Calculated properties

formula; space group; system; method; result
WCu4Al; Cmmm; -; HISS+SOC; density of states within about 0.2 eV of the Fermi level 0.340 states/eV per atom
trigonal TaZrTiSe6; P3m1, no. 156; (0001) plane strained biaxially by +1.5%, remaining dimensions unchanged; r2SCAN+rVV10; "density of states within about 0.2 eV of the Fermi level 0.378 states/eV per atom; energy relative to the unstrained cell 4.738 meV/atom; mean in-plane stress, positive in tension 2.141 GPa"